Simulation summary

alpha-Al2O3 (R-3c), Si on Al's site next to Si on Al's site, charge +1, spin 1/2, about C1 symmetry, nucleus: O with 3 Al at 1.80 to 1.91 Å, 2.3 Å from the atom with the most spin / DD-PBE0 on HSE06 geometries (remark: this charge is never the stable one) / isotropic ¹⁷O hyperfine coupling a -94.5 MHz / axial ¹⁷O hyperfine coupling b (A∥ = a + 2b) -11.8 MHz / quadrupole coupling eQVzz/h of ¹⁷O 2.26 MHz / net spin on the atom (in its Voronoi cell) 0.084 electrons
self-standing CeO2(111) film of 5 cationic layers derived from the bulk Fm-3m fluorite structure, adsorbate density 5 HF/51 Å² on each face / one-shot HSE06 on r2SCAN+rVV10 orbitals and geometries (remark: not checked against measurements; some molecules are loosely bound and turn easily; sensitive to the arrangement of H; one-shot gaps come out too wide in this compound; the k-mesh can miss a band edge) / electron affinity (mean of both faces) 4.11 eV / calculated band gap (counting any surface states) 4.5 eV
amorphous SiO2 with 1.4 free OH per nm², top Si atom (originally bonded to 4 O) carrying 2 HCOO (the surface has 2 H on its O atoms), 1.45 nm² cell / r2SCAN+rVV10 (remark: a state may be metastable; another Si also takes a fifth neighbour, which the equation doesn't show; one patch of a glass that a learned potential made; the site is in a strained three-membered ring; the surface is metastable, as it has a lower form) / outward displacement of the Si atom 1.12 Å / number of the Si atom's remaining bonds to the surface 1
reaction Rh(EtCp)(cod)* → Rh(cyclo[C(CHCH3)CHCHCHCH])(cod)* + H* on Rh(100), cod: 1,5-cyclooctadiene / rev-vdW-DF2 (remark: this method puts whole depositions too far uphill; an adsorbed state has a lower form, perhaps behind a barrier; an adsorbate's ring lies on the surface, and has nearly left its metal) / reaction energy (each species adsorbed separately) -2.05 eV
CoSi2 (Fm-3m), O migration by the interstitial mechanism / RPBE on rescaled r2SCAN geometries (remark: not checked against measurements; one hop wasn't confirmed by a DFT saddle, so a barrier may be higher) / migration barrier for diffusion in three dimensions (without zero-point energy) 0.95 eV / migration barrier for diffusion in three dimensions (with zero-point energy from r2SCAN) 0.94 eV
pristine Mo(110), O atom (bonded to C, and to 2 Mo of the surface) of intact adsorbed COS, coverage = 0.89/nm2 / r2SCAN ΔSCF on r2SCAN+rVV10 geometries (remark: its lab check passed, but had no case like this; partly dissociated, with a bond stretched by over 18%; at best metastable, as a reacted form is lower) / core-level O 1s binding energy (from the Fermi level, calibrated to one measured line) 531.19 eV
zinc-blende BN, germanium at an interstitial site (Ge_i), lowest-energy structure on the migration pathway / GGA-PBEsol (remark: not checked against measurements) / relaxation volume (charge 0) 21.0 Å³
amorphous phase of In-Ga-Zn-O with 2:1:3 cation stoichiometry, O atom (neighbours Ga at 1.91 Å (which has 4 O), Zn at 1.96 Å (4 O), Zn at 2.04 Å (4 O), Zn at 2.07 Å (4 O); 2.21 Å from the defect) at an O vacancy (charge +2; the missing O was bonded to 2 Ga and 2 Zn; nearest metals Ga at 2.1 Å, Zn at 2.2 Å, Zn at 2.4 Å, Ga at 2.4 Å and Zn at 3.2 Å), convolved with a 1 eV broadening function, energies calibrated on the observed peak of ZnO / r2SCAN with a full core hole (remark: not checked against measurements; a learned potential made the glass) / peak cross-section of the O K-edge absorption (1st of 3 peaks) 1.11 Mb / peak cross-section of the O K-edge absorption (2nd of 3 peaks) 0.67 Mb / peak cross-section of the O K-edge absorption (3rd of 3 peaks) 0.57 Mb
4H-SiC (P63mc), phosphorus-oxygen pair (PSi–OC), 4H polytype, charge +2, Cs symmetry, atom: the defect's P, with 3 C as neighbours / r²SCAN / single-atom (Einstein) wavenumber (stiffest axis, with all other atoms held) 518 cm-1 / single-atom (Einstein) wavenumber (middle axis, with all other atoms held) 518 cm-1 / single-atom (Einstein) wavenumber (softest axis, with all other atoms held) 334 cm-1
an antiparallel bilayer of H-WTe2 on HfS2 in AbC BaB stacking, sites lettered from the bottom, anions in capitals, strained to a common lattice / HSE06 on r2SCAN+rVV10 geometries (remark: not checked against measurements; rough, as the gap is nearly or fully closed) / valence band maximum relative to the vacuum above (at K) -5.039 eV / share of the valence band maximum on layer 1 from the bottom 0.00 % / share of the valence band maximum on layer 2 from the bottom 100 % / conduction band minimum relative to the vacuum above (at M) -5.014 eV / share of the conduction band minimum on layer 1 from the bottom 100 % / share of the conduction band minimum on layer 2 from the bottom 0.00 %
slab of Pca2_1 Hf0.5Zr0.5O2(111) in contact on both sides with the (111) surface of short-circuited platinum electrodes, fcc platinum strained onto a cation-ordered film of 8 cation planes, sharp-interface monodomain model, polarization relative to the cubic CaF₂-type structure, first plane at the tail of the polarization vector / r2SCAN+rVV10 (remark: not checked against measurements; an electrode reconstructed) / density of states at the Fermi level in cation plane 7 0.0023 per eV per cation / density of states at the Fermi level in cation plane 8 0.038 per eV per cation
Si(100)-(2×1), with one NH2 and one H on each dimer, and every NH2 on the same side of the row, surface N atom (bonded to 2 H and Si, and to Ta of the adsorbate; donating an H bond to N; 0.1 Å below the adsorbate-free surface's top heavy atom) beside intact adsorbed TaCl5, coverage 0.85 per nm² / PBEsol ΔSCF on r2SCAN+rVV10 geometries (remark: its lab check passed, but had no case like this) / core-level N 1s binding energy (from the vacuum level of the adsorbate-free surface, calibrated to one measured line) 403.15 eV
amorphous In-Ga-Zn oxide (In:Ga:Zn = 2:3:1), O atom (bonded to 2 In and 1 Ga; to 3 In and 1 Ga without the defect; 2.51 Å from the defect) at interstitial H (charge -1; as a hydroxyl; nearest metals Ga at 2.4 Å, Ga at 2.5 Å, In at 2.6 Å, Ga at 2.7 Å and In at 2.9 Å) / HSE06 on r2SCAN geometries (remark: such values missed their lab check; a learned potential made the glass; it may ionize in a larger cell; metals trap two of the electrons, and in HSE06 such forms are almost never as stable as charge +1) / quadrupole coupling C_Q of ¹⁷O 5.42 MHz
an extra Ti atom in amorphous Pd80Si20, relaxed from the largest voids, mean over sites / r²SCAN (remark: not checked against measurements; a learned potential made the glass; other atoms move most in some hops) / solution energy at the easiest hop's saddle (against bulk Ti) -0.41 eV
bare cubic TaN(100), distorted, C atom (in C12H30N4W; bonded to N and 3 C; one of 2 alike) of reacted W(NtBu)2(NMe2)2 (split into C10H24N3W (on N and Ta) and C2H6N (on Ta)), coverage 0.65 per nm² / r2SCAN ΔSCF on r2SCAN+rVV10 geometries (remark: not checked against measurements; the thin slab distorts; the surface is metastable, as it has a lower form; the slab is probably too thin, so it may be 0.4 eV off; other products may be lower) / initial-state part of the C 1s shift (relative to C bonded to N and 3 C in gaseous W(NtBu)2(NMe2)2, after adding the adsorbate-free surface's work function) 0.67 eV
fluorinated tetragonal (rutile) GeO2(110) with surface densities of 5.6 nm⁻² terminal F and 5.6 nm⁻² bridging F, etch step *GeF + *O + HF(g) + HF(g) → *GeF-F + *O-H + HF(g) (HF splitting its H-F bond over GeF and O, with a second HF as the proton's relay), 1.07 nm² surface cell / r2SCAN+rVV10 (remark: sensitive to the slab's thickness) / zero-point correction to the co-adsorption energy of both molecules before reaction 0.14 eV